Calculated properties

* near-interfacial V_O in Si0.75Ge0.25(001)/SiO2/HfO2 (Si0.75Ge0.25 pseudomorphic to Si), 0.3 Å into the Si0.75Ge0.25 from interface 1, the upper (001) face of Si0.75Ge0.25 against SiO2, total charge 0, reaction: Si-Si + H2 → Si-H + H-Si: r²SCAN (remark: one path at one site in one model; not checked against measurements) forward barrier height 2.37 eV, activation energy for the reverse reaction, E_a,r 1.56 eV, reaction energy, ΔE 0.81 eV
* Nb replacing Hf near the interface of an amorphous HfO2 layer on amorphous InGaZn4O7, 0.8 Å into the amorphous HfO2 from interface 1, at a site bonded to 5 O, Fermi level at the VBM of amorphous InGaZn4O7, against bcc Nb and hcp Hf: HSE06 (remark: one site in one model; includes a wider rearrangement of the stack; a hybrid's energy for a metal is a doubtful reference; not checked against measurements) formation energy of the defect with charge q = +1 -1.26 eV
* Ge, substitutional mercury dopant, at the measured lattice, charge 0, spin 1, about C3v symmetry: DD-PBE0 on HSE06 geometries (remark: the ground state is unsure; probably depends on the cell's size; sensitive to the k-mesh) net unpaired spin on all germanium atoms combined 1.84 electrons, net unpaired spin on all mercury atoms combined 0.16 electrons
* the reaction IrF6* → IrF5* + F* on Ir(211) precovered with 3.7 Al per nm², 1.09 nm² cell: rev-vdW-DF2 (remark: this method missed its lab check on clean surfaces' barriers; the surface itself rearranges; it may split as it lands) forward barrier E_a,fwd, referenced to the adsorbed reactant 0.02 eV
* gaseous Bi(OH)3, name: trihydroxobismuth: G0W0@ωB97X-D3(BJ)//ωB97X-D3(BJ) ionization energy of occupied level 1, counted from the highest, degenerate levels grouped 10.7 eV
* RhSi (Pnma, #62), manganese-for-silicon substitution, rich limits set by the pure elements or spontaneous vacancies, ignoring other compounds: optB86b-vdW on r2SCAN geometries (remark: not checked against measurements) Mn impurity formation energy in the Rh-rich limit, referenced to bulk Mn 0.87 eV, Mn impurity formation energy in the Si-rich limit, referenced to bulk Mn 2.44 eV
* transition state of the gas-phase ligand exchange Rh(EtCp)(CO)2 + AlCl3 → RhCl(CO)2 + Al(EtCp)Cl2, singlet path, step 2 of 2: ωB97X-D3(BJ) magnitude of the imaginary vibrational frequency 72 cm⁻¹, length of the additional Rh-Cl bond between the two reactants 2.58 Å, Mayer bond order (MBO) of the additional Rh–Cl bond linking the reactants 0.40, sum of Hirshfeld charges on the atoms of the first reactant 0.13 e
* amorphous In-Zn oxide (In:Zn = 2:1), O atom (bonded to 2 In and 1 Zn; 2.27 Å from the defect) at interstitial H (charge +1; as a hydroxyl; nearest metals In at 2.6 Å, In at 2.6 Å, In at 2.6 Å, In at 2.7 Å and Zn at 2.8 Å): LAK on r2SCAN geometries (remark: such values missed their lab check; a learned potential made the glass; includes a lasting rearrangement of the glass) nuclear quadrupole coupling constant C_Q of ¹⁷O -3.83 MHz
* transition state of the gas-phase ligand exchange Co(acac)2 + Si2H6 → CoH(acac) + CH3C(O)CHC(CH3)OSiH2SiH3, quartet path; acac: acetylacetonate: ωB97X-D3(BJ) magnitude of the imaginary vibrational frequency 72 cm⁻¹, length of the additional Co-Si bond between the two reactants 2.80 Å, Mayer bond order (MBO) of the additional Co–Si bond linking the reactants 0.21, sum of Hirshfeld charges on the atoms of the first reactant 0.17 e, summed atomic spin populations Σρ_spin of the reactant 1 fragment 2.91
* zinc-blende Si0.5Ge0.5 (F-43m, #216), silicon vacancy adjacent to a boron-for-silicon substitution, an ordered alloy, net spin 2 μB at charge -1 and 1 μB at charge -2: DD-r2SCAN (remark: the spin is unsure; the pair isn't bound at some charges) generalised configuration coordinate offset ΔQ between the -1 and -2 charge states 2.48 amu^½ Å, maximum ionic displacement between the -1 and -2 charge states 0.22 Å
* amorphous HfO2 with 6.7 F per nm², Mo atom (bonded to 6 F, and to O of the surface) of intact adsorbed MoF6, coverage 0.84 per nm²: HSE06 ΔSCF on r2SCAN+rVV10 geometries (remark: its lab check passed, but had no case like this; one small patch, and a learned potential made the glass; the surface is metastable, as it has a lower form; its calibration, in a metal, may not carry over; a bond of the surface opens; less sure, as electrons probably drifted into a level that the hole pulls down; functionals disagree widely; less sure for a transition metal in a compound) binding energy E_b of the molybdenum 3d5/2 level with respect to the vacuum level of the surface without adsorbates (calibrated to one measured line) 241.25 eV
* sublimation 1/2 Ga2(C7H16NO)2(tBu)4(s) → GaC15H34NO(g) (C7H16NO has SMILES CC(C)(C)NCCC[O-]), molecular crystal, space group C2/c, 4 formula units per primitive cell, an ordered model of a disordered crystal: rev-vdW-DF2 (remark: this method missed its lab check on differences between like compounds; this functional's sublimation energies depend on the pseudopotentials) magnitude of the static lattice energy (vibrations neglected) 122.9 kJ mol⁻¹, heat of sublimation at 298 K (approximated as static energy − 2RT) 118.0 kJ mol⁻¹